Simulation summary

formula, case, functional, remark, mean distance from NH2 to its 2 neighboring cations at the surface with negative polarization charge [Å], ⟨q_Bader⟩ for NH2 coordinated by 2 cations on the negative polar face [e], ⟨d(M–NH3)⟩ for NH3 bound to 1 cation on the P− face [Å], ⟨q_Bader⟩ for NH3 coordinated by 1 cation on the negative polar face [e], mean M–(μ_2-O) bond distance on the face with negative bound charge [Å], Bader charge averaged over O atoms bound to 2 cations on the face with negative polarization charge [e]
isolated slab with 8 metal-atom layers built from bulk ferroelectric Pca21 ZrO2 in the (101) orientation, "polar axis c, with 3 NH3 taken up on each face per 37 Å² cell", r²SCAN+rVV10, not checked against measurements; it may have no barrier to the lower form; only metastable, 2.31, -0.64, 2.40, 0.05, 2.00, -1.27